First-principles data

When SrMg4InPd2 [No. 71] is calculated with r2SCAN, the mean distance from In to its 2 nearest neighbours is 2.707 Å.